DFT results

second transition state in the aqueous cleavage of the Ti-N bond of Ti(OH)3-NHTi(OH)3 (a cluster model of the oxidised surface of a nitride of Ti) by HF with H3O⁺, 3 further explicit waters, etchant at 1 mol/L, its parts already together, a path on which the metal first binds the new group; at this point: Ti-N breaks | ωB97M-V/SMD//B3LYP-D4 | Ti-N Wiberg bond order (bond to the leaving group) 0.04
the first transition state in the aqueous cleavage of the Ti-N bond of Ti(OH)3-NHTi(OH)3 (a cluster model of the oxidised surface of a nitride of Ti) by Cl⁻, 3 further explicit waters, etchant at 1 mol/L, a path on which the metal first binds the new group; at this point: Ti-Cl forms | ωB97M-V/SMD//B3LYP-D4 | Ti-N Wiberg bond order (bond to the leaving group) 0.53 | Ti-Cl Wiberg bond order (forming bond) 0.03